Simulation summary

The recoil ejection of Cl from the surface of pristine Cu(110) after an uptake of 5.6 Cl atoms nm⁻² (kick along the outward normal to the Cl atom, which has 2 Cl-Cu bonds to the surface and is outermost, 0.72 nm² cell at 0 K) was studied in r2SCAN+rVV10 on r2SCAN geometries (remark: the same calculation in r2SCAN missed its lab check on differences between elements' cohesive energies), where its vertical dissociation energy for removing a neutral chlorine atom at fixed geometry equals 3.83 eV.